Relaxed structures from a DFT study of these cases:
- an O vacancy with added NH near the interface of monoclinic HfO2(001) on amorphous SiO2
- an O vacancy near the interface of monoclinic HfO2(001) on amorphous SiO2

They can include metastable forms and reference structures, such as a clean host or a free molecule. Learned potentials proposed many of the starting structures, and made any amorphous part.

A periodic cell (HHf50NO177Si39, charge +4), relaxed in r2SCAN:
268
Lattice="11.4649 0 0 0.1224 11.5557 0 0 0 26.6217" pbc="T T T"
O 0.551 4.082 0.048
O 10.511 1.826 0.102
O 2.887 8.643 0.105
O 7.938 8.814 0.102
O 3.473 11.321 0.103
O 1.19 6.735 0.196
O 6.157 4.152 0.282
O 2.8 2.288 0.523
O 9.642 5.282 0.52
O 0.585 9.309 0.509
O 7.448 0.252 0.636
Hf 5.654 11.386 0.719
O 5.439 6.962 0.782
Hf 3.515 6.772 0.989
Hf 9.996 8.995 0.98
Hf 0.793 2.221 1.219
Hf 7.772 4.474 1.241
Hf 9.155 0.767 1.403
Hf 4.718 3.181 1.409
Hf 0.136 5.568 1.583
Hf 2.41 10.09 1.565
Hf 6.823 7.964 1.672
O 1.198 0.3 1.786
O 8.294 2.657 1.785
O 3.598 4.875 1.754
O 5.852 9.699 1.887
O 10.641 7.34 2.005
O 5.476 1.424 2.369
O 10.143 10.667 2.41
O 0.917 3.759 2.548
O 7.754 6.142 2.461
O 3.294 8.335 2.581
O 10.81 1.733 2.732
O 8.61 8.651 2.715
O 6.296 4.002 2.81
O 1.689 6.268 2.815
O 3.875 10.951 2.78
O 10.333 5.101 3.228
O 8.156 0.543 3.289
O 3.561 2.838 3.258
O 1.266 9.724 3.306
O 5.905 7.566 3.505
Hf 7.139 2.265 3.682
Hf 2.614 4.6 3.703
Hf 9.495 6.954 3.706
Hf 0.333 11.54 3.659
Hf 4.84 9.324 3.756
Hf 3.969 1.028 4.043
Hf 10.859 3.332 4.147
Hf 8.668 10.281 4.097
Hf 6.321 5.666 4.164
Hf 1.772 7.912 4.15
O 1.938 0.772 4.419
O 8.849 3.033 4.489
O 4.32 5.391 4.464
O 6.651 10.03 4.453
O 11.227 7.55 4.574
O 5.864 1.291 5.043
O 1.308 3.603 5.112
O 8.221 5.911 5.117
O 10.556 10.521 5.065
O 3.651 8.225 5.177
O 11.143 1.449 5.331
O 6.591 3.759 5.378
O 2.056 6.045 5.419
O 8.937 8.369 5.368
O 4.359 10.69 5.371
O 8.282 11.273 5.938
O 3.596 1.99 5.95
O 10.493 4.364 5.965
O 1.378 8.9 6.011
O 5.959 6.552 6.066
Hf 1.588 1.707 6.285
Hf 8.473 4.049 6.329
Hf 10.84 8.607 6.344
Hf 6.281 10.948 6.293
Hf 3.935 6.338 6.358
Hf 9.904 0.41 6.7
Hf 5.326 2.729 6.709
Hf 0.76 5.035 6.775
Hf 7.697 7.336 6.776
Hf 3.122 9.631 6.772
O 2.09 11.381 7.043
O 8.965 2.233 7.124
O 4.327 4.497 7.123
O 6.68 9.094 7.092
O 11.306 6.828 7.245
O 6.214 1.031 7.667
O 1.652 3.336 7.725
O 10.889 10.265 7.675
O 8.567 5.644 7.779
O 3.993 7.916 7.79
O 0.092 1.288 7.949
O 7.005 3.625 7.987
O 2.429 5.902 8.049
O 9.348 8.192 8.017
O 4.773 10.508 7.951
O 8.84 0.101 8.518
O 4.334 2.439 8.589
O 11.165 4.698 8.665
O 6.663 7.037 8.714
O 2.093 9.304 8.731
Hf 7.908 1.878 8.892
Hf 3.31 4.154 8.945
Hf 5.664 8.799 8.935
Hf 1.081 11.105 8.883
Hf 10.224 6.503 9.05
Hf 4.709 0.583 9.284
Hf 9.377 9.847 9.315
Hf 0.149 2.861 9.368
Hf 7.094 5.193 9.414
Hf 2.463 7.437 9.416
O 2.696 0.344 9.599
O 7.391 9.596 9.671
O 5.049 4.924 9.845
O 9.627 2.441 9.893
O 0.479 7.166 9.961
O 6.597 0.855 10.266
O 2.045 3.092 10.313
O 11.27 10.082 10.256
O 8.951 5.396 10.419
O 0.452 0.964 10.536
O 7.313 3.309 10.536
O 4.349 7.756 10.46
O 5.169 10.228 10.518
O 2.739 5.565 10.652
O 9.564 7.966 10.704
O 8.978 10.987 11.106
O 4.323 1.517 11.152
O 11.274 3.77 11.326
Hf 2.316 1.14 11.515
O 6.673 6.079 11.523
O 2.071 8.474 11.539
Hf 9.208 3.65 11.602
Hf 4.692 5.894 11.613
Hf 7.092 10.519 11.553
Hf 11.313 8.4 11.693
Hf 6.132 2.215 11.795
Hf 10.596 0.079 11.855
Hf 1.601 4.438 11.987
Hf 4.071 9.443 12.004
O 2.862 10.897 12.098
Hf 8.309 7.047 12.339
O 7.377 8.754 12.304
O 4.938 3.843 12.485
O 1.624 7.443 12.503
O 9.63 1.688 12.842
O 10.873 9.942 12.774
O 7.202 0.7 12.895
O 2.526 2.824 12.916
O 0.726 0.668 13.148
O 7.603 3.112 13.056
O 9.443 4.961 13.087
O 4.156 7.713 13.146
O 5.446 10.556 13.099
O 3.179 5.475 13.2
O 10.398 7.218 13.158
O 0.622 5.282 13.477
Si 3.996 3.062 13.587
O 4.769 1.589 13.695
Si 8.23 1.743 13.681
Si 2.817 6.968 13.674
Si 10.607 5.74 13.902
Si 5.048 0.05 14.316
O 8.006 6.908 14.302
O 1.557 9.858 14.284
Si 0.814 11.331 14.497
O 3.937 3.654 15.048
O 2.253 7.426 15.1
O 3.913 10.991 15.075
O 10.778 11.086 15.111
O 8.182 1.705 15.3
O 8.922 9.118 15.447
O 6.154 0.219 15.452
O 10.499 5.463 15.502
Si 1.548 8.838 15.555
O 1.545 0.464 15.713
Si 8.161 7.691 15.686
O 11.461 8.652 15.925
Si 10.287 9.794 15.981
Si 6.897 1.384 16.286
O 6.691 7.906 16.308
Si 2.893 11.138 16.321
O 5.988 2.735 16.457
Si 4.613 3.594 16.509
O 2.385 9.627 16.708
O 4.841 5.188 16.836
O 8.932 6.884 16.901
Si 10.215 5.918 17.037
O 3.502 2.995 17.49
O 10.088 10.264 17.493
O 3.458 0.344 17.552
O 11.516 6.672 17.613
O 4.547 7.759 17.664
Si 6.074 8.341 17.715
O 7.215 0.796 17.752
Si 4.119 6.207 17.905
O 6.354 9.901 17.884
O 2.538 6.071 17.976
O 9.911 4.782 18.238
Si 3.092 1.705 18.372
O 1.516 1.695 18.679
Si 1.163 6.42 18.747
Si 7.034 11.088 18.76
O 6.728 7.605 19.051
Si 10.036 10.559 19.069
N 4.907 5.502 19.245
O 10.752 0.342 19.378
H 8.106 5.387 19.391
O 8.454 10.692 19.442
Si 10.741 4.367 19.63
O 0.681 5.152 19.63
O 4.007 1.765 19.683
O 1.362 7.71 19.664
Si 0.375 1.445 19.806
O 10.979 2.814 19.888
O 10.748 9.352 19.889
O 5.907 11.357 19.878
Si 6.128 6.424 19.951
O 7.535 5.454 20.188
Si 0.727 8.929 20.502
O 1.804 10.147 20.454
Si 4.803 0.787 20.69
O 9.848 4.861 20.914
O 1.14 1.022 21.188
O 5.552 6.744 21.418
O 5.858 1.682 21.523
O 3.644 0.032 21.56
Si 8.439 4.963 21.635
Si 2.164 11.266 21.588
O 5.273 4.173 21.958
O 7.772 3.578 22.107
O 0.538 8.49 22.053
Si 6.264 2.961 22.377
Si 5.05 5.657 22.551
O 8.272 6.201 22.644
O 1.683 10.638 23.026
O 3.564 5.829 23.08
Si 0.743 9.34 23.413
O 6.013 5.837 23.83
O 6.103 2.492 23.919
Si 7.394 6.622 23.992
O 10.77 9.781 23.989
O 7.109 8.178 24.24
O 10.144 0.687 24.331
O 1.715 4.69 24.344
O 11.259 2.973 24.408
Si 3.222 5.179 24.544
O 8.274 10.418 24.502
O 3.574 1.432 24.606
O 1.361 8.411 24.586
O 10.714 5.484 24.743
Si 9.805 10.761 24.804
Si 4.84 2.444 24.913
O 4.162 3.904 24.906
Si 0.345 4.348 25.058
Si 11.112 1.6 25.2
O 8.16 6.016 25.277
Si 7.276 9.415 25.297
O 1.148 1.061 25.674
O 3.439 6.222 25.713
O 5.951 10.206 25.738
Si 9.698 6.198 25.771
Si 2.778 1.086 25.98
O 10.15 7.707 26.008
Si 1.393 8.226 26.181
O 5.251 1.852 26.389
O 9.945 10.764 26.438

A periodic cell (HHf50NO177Si39, charge +3, net moment 1 μB), relaxed in r2SCAN:
268
Lattice="11.4649 0 0 0.1224 11.5557 0 0 0 26.6217" pbc="T T T"
O 0.551 4.075 0.045
O 10.496 1.834 0.103
O 2.891 8.634 0.095
O 7.942 8.827 0.104
O 3.452 11.311 0.103
O 1.191 6.723 0.206
O 6.148 4.16 0.3
O 2.792 2.288 0.516
O 9.651 5.287 0.527
O 0.598 9.3 0.527
O 7.455 0.233 0.635
O 5.475 6.995 0.746
Hf 5.68 11.392 0.684
Hf 3.563 6.77 0.926
Hf 10.003 9.01 0.973
Hf 0.787 2.222 1.215
Hf 7.761 4.48 1.237
Hf 9.131 0.776 1.396
Hf 4.726 3.186 1.386
Hf 0.143 5.576 1.578
Hf 2.411 10.085 1.555
Hf 6.828 7.986 1.671
O 1.194 0.3 1.786
O 8.301 2.673 1.81
O 3.602 4.893 1.754
O 5.845 9.714 1.892
O 10.637 7.346 2.007
O 5.473 1.44 2.372
O 10.14 10.68 2.412
O 0.916 3.764 2.543
O 7.754 6.155 2.464
O 3.29 8.336 2.577
O 10.816 1.741 2.738
O 8.617 8.663 2.721
O 6.296 4.016 2.821
O 1.661 6.267 2.845
O 3.858 10.955 2.795
O 3.549 2.844 3.25
O 10.33 5.106 3.236
O 8.151 0.547 3.295
O 1.262 9.726 3.311
O 5.896 7.57 3.502
Hf 0.332 11.543 3.649
Hf 7.14 2.275 3.67
Hf 2.616 4.607 3.689
Hf 9.495 6.957 3.697
Hf 4.832 9.33 3.746
Hf 3.971 1.04 4.027
Hf 10.856 3.339 4.138
Hf 1.771 7.916 4.139
Hf 8.669 10.288 4.09
Hf 6.321 5.677 4.155
O 1.936 0.78 4.419
O 8.85 3.033 4.505
O 4.32 5.393 4.471
O 6.65 10.031 4.456
O 11.224 7.557 4.579
O 5.862 1.293 5.044
O 1.303 3.608 5.11
O 8.218 5.914 5.121
O 10.553 10.523 5.068
O 3.647 8.227 5.178
O 11.14 1.451 5.335
O 6.589 3.763 5.383
O 2.056 6.048 5.43
O 8.933 8.371 5.373
O 4.357 10.69 5.374
O 3.594 2 5.946
O 8.281 11.278 5.942
O 10.492 4.37 5.971
O 1.377 8.904 6.016
O 5.958 6.562 6.069
Hf 1.588 1.711 6.272
Hf 8.473 4.05 6.323
Hf 10.84 8.609 6.337
Hf 6.279 10.952 6.282
Hf 3.935 6.341 6.352
Hf 9.903 0.412 6.694
Hf 5.325 2.73 6.699
Hf 0.761 5.038 6.766
Hf 7.697 7.338 6.77
Hf 3.122 9.633 6.763
O 2.089 11.384 7.044
O 8.968 2.236 7.133
O 4.33 4.501 7.128
O 6.681 9.098 7.097
O 11.305 6.831 7.249
O 6.215 1.035 7.668
O 1.65 3.341 7.723
O 10.888 10.269 7.676
O 8.566 5.649 7.785
O 3.992 7.921 7.793
O 0.091 1.291 7.95
O 7.005 3.628 7.99
O 9.348 8.195 8.021
O 4.773 10.512 7.951
O 2.428 5.904 8.053
O 8.838 0.101 8.52
O 4.328 2.437 8.585
O 11.162 4.699 8.668
O 6.658 7.036 8.719
O 2.089 9.304 8.735
Hf 7.907 1.879 8.886
Hf 3.309 4.154 8.937
Hf 5.664 8.8 8.927
Hf 1.079 11.105 8.875
Hf 10.224 6.503 9.044
Hf 4.711 0.584 9.276
Hf 9.376 9.85 9.31
Hf 0.147 2.861 9.36
Hf 7.094 5.193 9.409
Hf 2.463 7.439 9.412
O 2.697 0.338 9.598
O 7.392 9.592 9.676
O 5.049 4.92 9.85
O 9.626 2.438 9.898
O 0.479 7.166 9.966
O 6.596 0.85 10.266
O 2.04 3.09 10.307
O 11.267 10.08 10.257
O 8.947 5.395 10.424
O 0.45 0.961 10.534
O 7.311 3.308 10.536
O 4.345 7.751 10.465
O 5.168 10.224 10.517
O 2.737 5.563 10.652
O 9.562 7.962 10.71
O 4.322 1.521 11.144
O 8.976 10.986 11.108
O 11.272 3.77 11.326
Hf 2.316 1.135 11.504
O 6.671 6.079 11.534
O 2.069 8.478 11.542
Hf 9.207 3.65 11.598
Hf 4.69 5.89 11.611
Hf 7.091 10.514 11.55
Hf 11.311 8.398 11.69
Hf 6.131 2.212 11.791
Hf 10.595 0.077 11.851
Hf 1.6 4.434 11.979
Hf 4.069 9.438 11.999
O 2.869 10.899 12.106
Hf 8.31 7.044 12.34
O 7.384 8.752 12.311
O 4.934 3.835 12.49
O 1.625 7.445 12.505
O 9.63 1.682 12.847
O 10.874 9.941 12.775
O 7.2 0.697 12.894
O 2.519 2.815 12.9
O 0.723 0.663 13.146
O 7.602 3.109 13.053
O 9.444 4.957 13.09
O 5.45 10.543 13.098
O 3.179 5.474 13.199
O 10.402 7.215 13.16
O 4.155 7.715 13.152
O 0.625 5.28 13.474
Si 3.987 3.044 13.579
O 4.766 1.573 13.68
Si 8.227 1.741 13.679
Si 2.818 6.966 13.675
Si 10.61 5.736 13.9
Si 5.046 0.041 14.309
O 8.017 6.908 14.309
O 1.555 9.852 14.286
Si 0.812 11.325 14.493
O 3.893 3.607 15.043
O 2.25 7.422 15.102
O 3.912 10.983 15.07
O 10.778 11.083 15.114
O 8.174 1.705 15.298
O 6.149 0.215 15.448
O 10.508 5.457 15.501
O 8.924 9.119 15.462
Si 1.549 8.835 15.557
O 1.544 0.461 15.707
Si 8.171 7.685 15.696
O 11.463 8.651 15.931
Si 10.291 9.794 15.989
Si 6.882 1.388 16.281
O 6.706 7.889 16.327
Si 2.893 11.137 16.316
O 5.971 2.737 16.439
Si 4.596 3.606 16.493
O 2.386 9.628 16.708
O 4.814 5.193 16.782
O 8.953 6.881 16.907
Si 10.233 5.911 17.038
O 3.46 0.35 17.541
O 3.502 3.004 17.499
O 10.103 10.27 17.5
O 0.073 6.662 17.608
O 7.2 0.799 17.748
O 4.556 7.746 17.665
Si 6.078 8.331 17.729
Si 4.14 6.183 17.891
O 6.358 9.895 17.879
O 2.555 6.066 17.994
O 9.93 4.774 18.235
Si 3.092 1.708 18.368
O 1.516 1.69 18.678
Si 1.179 6.419 18.751
Si 7.03 11.087 18.755
O 6.724 7.612 19.077
Si 10.039 10.565 19.076
N 4.913 5.506 19.266
O 10.75 0.35 19.389
H 8.093 5.405 19.412
O 8.454 10.7 19.436
Si 10.748 4.371 19.638
O 0.684 5.162 19.645
O 4.003 1.757 19.682
O 1.362 7.72 19.658
Si 0.382 1.447 19.814
O 10.994 2.819 19.899
O 10.749 9.36 19.901
O 5.903 11.35 19.874
Si 6.118 6.441 19.991
O 7.527 5.461 20.21
Si 0.731 8.931 20.509
O 1.807 10.151 20.456
Si 4.805 0.786 20.689
O 9.843 4.862 20.913
O 1.15 1.022 21.193
O 5.867 1.69 21.501
O 5.571 6.769 21.461
O 3.65 0.03 21.564
Si 8.439 4.957 21.649
Si 2.17 11.264 21.598
O 5.303 4.185 21.958
O 7.786 3.561 22.115
O 0.549 8.486 22.056
Si 6.27 2.956 22.38
Si 5.065 5.663 22.57
O 8.275 6.186 22.665
O 1.688 10.631 23.03
O 3.567 5.808 23.066
Si 0.74 9.337 23.422
O 6.09 2.46 23.908
O 6.017 5.825 23.858
Si 7.395 6.615 24.014
O 10.761 9.789 23.964
O 7.122 8.174 24.242
O 10.136 0.691 24.328
O 1.714 4.677 24.335
O 11.246 2.974 24.407
Si 3.225 5.163 24.536
O 8.272 10.423 24.506
O 3.547 1.412 24.591
O 1.345 8.407 24.598
O 10.717 5.488 24.746
Si 9.805 10.761 24.808
Si 4.822 2.415 24.903
O 4.159 3.878 24.885
Si 0.346 4.347 25.056
Si 11.099 1.603 25.203
O 8.167 6.013 25.295
Si 7.273 9.418 25.299
O 1.134 1.064 25.679
O 3.47 6.212 25.682
O 5.933 10.186 25.721
Si 9.708 6.204 25.78
Si 2.769 1.079 25.979
O 10.156 7.714 26.008
Si 1.389 8.211 26.195
O 5.23 1.825 26.376
O 9.976 10.761 26.429

A periodic cell (HHf50NO177Si39), relaxed in r2SCAN:
268
Lattice="11.4649 0 0 0.1224 11.5557 0 0 0 26.6217" pbc="T T T"
O 10.507 1.833 0.113
O 0.559 4.074 0.06
O 2.894 8.636 0.103
O 7.955 8.836 0.134
O 3.463 11.31 0.1
O 1.185 6.726 0.216
O 6.156 4.155 0.311
O 2.791 2.285 0.521
O 0.601 9.305 0.523
O 7.463 0.249 0.633
O 9.674 5.282 0.56
Hf 5.689 11.397 0.704
O 5.472 7.006 0.772
Hf 3.561 6.775 0.969
Hf 10.011 9.012 0.994
Hf 0.793 2.227 1.234
Hf 7.766 4.488 1.247
Hf 9.135 0.783 1.413
Hf 4.736 3.185 1.398
Hf 0.152 5.576 1.599
Hf 2.419 10.091 1.562
Hf 6.838 7.982 1.696
O 1.203 0.306 1.786
O 8.319 2.685 1.815
O 3.621 4.891 1.763
O 5.87 9.722 1.904
O 10.649 7.35 2.019
O 5.485 1.44 2.374
O 10.143 10.685 2.411
O 7.764 6.158 2.475
O 0.927 3.765 2.555
O 3.304 8.349 2.58
O 8.63 8.663 2.74
O 10.826 1.742 2.752
O 6.308 4.017 2.833
O 1.696 6.268 2.836
O 3.872 10.961 2.788
O 3.558 2.848 3.245
O 8.155 0.554 3.296
O 10.35 5.113 3.254
O 1.261 9.73 3.286
O 5.904 7.574 3.513
Hf 7.156 2.29 3.699
Hf 2.633 4.612 3.714
Hf 9.51 6.964 3.727
Hf 0.348 11.553 3.667
Hf 4.849 9.345 3.762
Hf 3.987 1.047 4.042
Hf 1.787 7.927 4.145
Hf 8.681 10.297 4.111
Hf 10.872 3.347 4.169
Hf 6.333 5.681 4.188
O 1.95 0.782 4.418
O 8.867 3.034 4.517
O 4.335 5.384 4.489
O 6.668 10.025 4.469
O 11.242 7.55 4.58
O 5.879 1.309 5.046
O 1.323 3.629 5.113
O 8.236 5.921 5.132
O 10.562 10.544 5.059
O 3.662 8.241 5.173
O 11.162 1.461 5.351
O 6.613 3.774 5.399
O 2.076 6.07 5.433
O 8.963 8.379 5.39
O 4.385 10.718 5.361
O 3.607 2.036 5.919
O 1.376 8.963 5.937
O 8.292 11.291 5.942
O 10.51 4.371 5.98
O 5.97 6.579 6.071
Hf 1.604 1.728 6.3
Hf 6.292 10.95 6.312
Hf 8.491 4.046 6.365
Hf 3.94 6.346 6.395
Hf 10.864 8.609 6.359
Hf 9.917 0.408 6.724
Hf 5.33 2.74 6.73
Hf 0.786 5.053 6.803
Hf 7.715 7.335 6.806
Hf 3.12 9.643 6.759
O 8.98 2.226 7.145
O 6.725 9.111 7.113
O 2.147 11.434 7.051
O 4.376 4.522 7.154
O 11.329 6.847 7.253
O 6.222 1.037 7.671
O 1.663 3.341 7.724
O 10.892 10.266 7.658
O 8.588 5.641 7.789
O 4.016 7.944 7.782
O 4.792 10.508 7.946
O 0.11 1.28 7.963
O 7.026 3.616 8.011
O 9.362 8.182 8.05
O 2.457 5.905 8.062
O 8.838 0.071 8.536
O 2.018 9.286 8.525
O 4.289 2.419 8.553
O 11.165 4.697 8.642
O 6.678 7.022 8.703
Hf 7.922 1.862 8.921
Hf 1.096 11.101 8.89
Hf 3.332 4.196 8.995
Hf 5.676 8.794 8.959
Hf 10.241 6.503 9.089
Hf 4.715 0.586 9.298
Hf 0.169 2.882 9.387
Hf 9.391 9.82 9.372
Hf 7.109 5.193 9.456
Hf 2.505 7.542 9.473
O 2.716 0.239 9.676
O 7.402 9.525 9.738
O 9.646 2.427 9.887
O 5.102 4.875 9.88
O 0.54 7.086 9.942
O 11.271 10.113 10.219
O 6.601 0.825 10.267
O 2.03 3.162 10.314
O 8.973 5.371 10.428
O 4.44 7.719 10.409
O 5.145 10.217 10.528
O 0.467 0.976 10.557
O 7.341 3.28 10.554
O 2.839 5.586 10.664
O 9.7 7.906 10.744
O 4.325 1.608 11.082
O 2.12 8.824 11.129
O 8.977 10.942 11.153
O 11.261 3.853 11.281
Hf 2.321 1.19 11.537
O 6.72 6.096 11.538
Hf 9.223 3.611 11.614
Hf 7.069 10.443 11.618
Hf 4.715 5.9 11.658
Hf 0.124 8.235 11.731
Hf 6.138 2.178 11.811
Hf 10.761 11.52 11.847
Hf 3.867 9.446 11.918
Hf 1.558 4.577 12.056
Hf 8.421 7.008 12.389
O 7.537 8.74 12.381
O 3.039 11.127 12.363
O 5.011 3.833 12.518
O 1.472 6.864 12.6
O 11.013 9.82 12.727
O 9.646 1.639 12.817
O 2.538 2.868 12.85
O 7.217 0.649 12.897
O 4.021 7.689 13.02
O 7.612 3.056 13.067
O 9.364 4.914 13.122
O 5.47 10.478 13.106
O 0.706 0.648 13.157
O 10.489 7.054 13.19
O 3.293 5.372 13.308
O 4.782 1.564 13.61
Si 3.991 3.065 13.556
Si 2.727 6.868 13.619
Si 8.255 1.689 13.666
O 0.486 4.766 13.687
Si 10.597 5.571 13.968
Si 5.037 0.022 14.255
O 1.612 9.821 14.28
O 8.063 6.91 14.364
Si 0.84 11.286 14.479
O 3.83 3.427 15.079
O 2.315 7.404 15.093
O 3.931 11.006 15.096
O 10.794 11.024 15.064
O 8.202 1.666 15.291
O 6.136 0.236 15.408
O 8.953 9.104 15.543
O 10.418 5.397 15.572
Si 1.611 8.795 15.551
O 1.532 0.418 15.725
Si 8.201 7.662 15.766
O 11.52 8.629 15.936
Si 10.346 9.763 15.997
Si 6.883 1.385 16.249
Si 2.907 11.123 16.323
O 5.992 2.747 16.427
O 6.738 7.876 16.396
Si 4.593 3.589 16.479
O 4.725 5.183 16.684
O 2.426 9.606 16.712
O 8.977 6.886 16.99
Si 10.221 5.867 17.106
O 10.233 10.306 17.5
O 3.442 0.343 17.569
O 3.562 3.009 17.576
O 0.079 6.634 17.632
O 7.191 0.783 17.718
O 4.56 7.7 17.666
Si 6.068 8.306 17.788
Si 4.162 6.137 17.89
O 6.312 9.895 17.89
O 2.562 6.006 18.006
O 10.003 4.691 18.248
Si 3.098 1.702 18.391
O 1.522 1.707 18.708
Si 7.035 11.075 18.728
Si 1.196 6.383 18.762
Si 10.077 10.572 19.07
O 6.64 7.669 19.178
N 4.928 5.586 19.291
O 10.759 0.363 19.443
O 8.478 10.682 19.376
O 1.382 7.711 19.649
O 3.995 1.742 19.721
Si 10.729 4.383 19.702
H 4.648 4.694 19.678
O 0.683 5.17 19.705
Si 0.395 1.464 19.854
O 10.775 9.371 19.913
O 5.959 11.382 19.894
O 11.026 2.829 19.99
Si 6.162 6.417 20.084
O 7.443 5.48 20.366
Si 0.757 8.915 20.5
O 1.839 10.135 20.465
Si 4.838 0.788 20.712
O 9.846 4.865 20.976
O 1.193 1.007 21.214
O 5.859 1.726 21.529
O 3.692 0.002 21.582
Si 8.375 5.02 21.598
O 5.557 6.845 21.55
Si 2.208 11.245 21.603
O 5.255 4.211 21.984
O 0.571 8.48 22.056
O 7.78 3.594 22.174
Si 6.276 3.01 22.394
Si 5.077 5.713 22.601
O 8.341 6.171 22.764
O 1.724 10.612 23.038
O 3.576 5.835 23.12
Si 0.76 9.327 23.42
O 6.073 2.487 23.921
O 6.03 5.787 23.907
Si 7.413 6.579 24.047
O 10.786 9.798 23.965
O 10.136 0.689 24.341
O 7.122 8.142 24.294
O 11.266 2.969 24.423
O 1.713 4.699 24.358
O 8.289 10.395 24.513
O 3.545 1.418 24.597
Si 3.228 5.177 24.571
O 1.352 8.396 24.603
O 10.707 5.479 24.776
Si 9.817 10.753 24.816
Si 4.816 2.426 24.916
O 4.134 3.879 24.944
Si 0.347 4.349 25.074
Si 11.107 1.597 25.215
Si 7.283 9.401 25.319
O 8.147 6.006 25.382
O 1.139 1.045 25.677
O 3.465 6.219 25.724
O 5.95 10.187 25.737
Si 9.703 6.199 25.811
Si 2.772 1.078 25.986
O 10.153 7.712 26.021
Si 1.394 8.209 26.203
O 5.228 1.822 26.383
O 9.986 10.758 26.434
